Computed values

Formula & Space group & Case & Theory & Remark & ΔE_f [eV] \\
\hline
Ca2Pd4Ga3Sb & P-4m2 & neutral Ga vacancy (4-fold site), 30-atom cell, from the pure elements & PBEsol & - & 0.97 \\
angelellite (Fe₄As₂O₁₁) & - & neutral Fe vacancy (site 2 of 2), 34-atom cell, from the pure elements & HSE06 & not the ground state & 8.75 \\
trigonal ZrPt₃TeSe₇ & P3m1 & neutral interstitial Zr, 36-atom cell, from the pure elements & HSE06+D3(BJ) & doubtful: it includes the strain energy of another functional's geometry & -1.61 \\
ZrAu3 & Pmmn & neutral Au interstitial, 32-atom cell, Zr-rich & PBEsol & - & 4.95 \\
trigonal IrZr₆Te₂ & P31m & neutral Zr vacancy (14-fold site), 27-atom cell, from the pure elements & HSE06 & doubtful: it includes the strain energy of another functional's geometry & 2.94 \\
triclinic Ni₇PdFe₄ & P1̄ & neutral Fe vacancy (next to 3 Fe and 9 Ni), 24-atom cell, from the pure elements & r2SCAN & - & 1.73 \\
hexagonal AlY₆Sb₂ & P6̄2m & neutral C in an interstitial position, 27-atom cell, from the pure elements & PBEsol & - & -0.80 \\
HfTiCr4 & F-43m & neutral Hf-on-Ti antisite, 24-atom cell, from the pure elements & WC & doubtful: it includes the strain energy of another functional's geometry & -0.01 \\